Computed values

According to BEEF-vdW on rescaled rev-vdW-DF2 geometries, B in place of one Mo atom 4.0 Å below the stepped Mo(321) surface (remark: the same calculation in rev-vdW-DF2 missed its lab check on pure metals) has a substitution energy (B taken from gaseous BH3 minus 3/2 H2, Mo returned to solid Mo) of 1.14 eV.
According to RPBE on rescaled rev-vdW-DF2 geometries, stepped Rh(211) with one Rh atom at a depth of 0.7 Å replaced by N (N shifts off the site during geometry optimization) (remark: the same calculation in rev-vdW-DF2 missed its lab check on pure metals; metastable, as a structure with a displaced host atom lies over 1 eV lower) has a substitution energy (N taken from gaseous NH3 minus 3/2 H2, Rh returned to solid Rh) of 2.38 eV and a segregation energy (from the like site 4.5 Å deep, negative if this site is favored) of -1.32 eV.
According to r2SCAN+rVV10 on rescaled rev-vdW-DF2 geometries, one nitrogen atom incorporated on the silicon sublattice of CoSi at 3.0 Å below the Co/Si-terminated (100) face (N shifts off the site during geometry optimization) (remark: the same calculation in rev-vdW-DF2 missed its lab check on pure metals; the slab may have a lower magnetic state; the clean slab may be magnetic; run without spin, though it may be magnetic) has a substitution energy (N taken from gaseous NH3 minus 3/2 H2, Si returned to solid Si) of 4.33 eV.
At the rev-vdW-DF2 level, substitutional Ta on one Si site 4.5 Å below the Si-terminated IrSi(011) surface (shortest axis b, longest axis c) (remark: this method missed its lab check on pure metals; a whole plane shifted sideways, so it may depend on the slab's size) shows a substitution energy (Ta taken from solid Ta, Si returned to solid Si) of 0.92 eV.